Simulation summary

We ran HSE06 on C8H18Cl6N10P6 in P-1 and found that its computed least direct gap is 5.09 eV and its computed band gap with spin-orbit coupling is 5.03 eV.
We ran HSE06 on InTiNbO6 in P-31c and found that its computed least direct gap is 4.28 eV and its computed band gap with spin-orbit coupling is 4.04 eV.